Crystal & Case & Theory & Remark & Total electron-impact ionization cross section at 100 eV [Å²] & Total electron-impact ionization cross section at 200 eV [Å²] & Total electron-impact ionization cross section at 500 eV [Å²] & Total electron-impact ionization cross section at 1000 eV [Å²] \\
\hline
gaseous SiH3(iPr) & name: isopropylsilane & binary-encounter-Bethe (BEB) theory on G0W0 levels//ωB97X-D3(BJ) & not checked against measurements & 12.8 & 9.85 & 5.62 & 3.37 \\
gaseous CF3NO & name: trifluoronitrosomethane & binary-encounter-Bethe (BEB) theory on G0W0 levels//ωB97X-D3(BJ) & not checked against measurements & 7.71 & 7.12 & 4.72 & 3.01 \\
gaseous GeH3Me & name: methylgermane & binary-encounter-Bethe (BEB) theory on G0W0 levels//ωB97X-D3(BJ) & not checked against measurements & 7.53 & 5.66 & 3.17 & 1.89 \\
gaseous TiCl3(OMe) & name: trichloro(methoxo)titanium & binary-encounter-Bethe (BEB) theory on G0W0 levels//ωB97X-D3(BJ) & not checked against measurements & 17.6 & 14.0 & 8.23 & 4.99 \\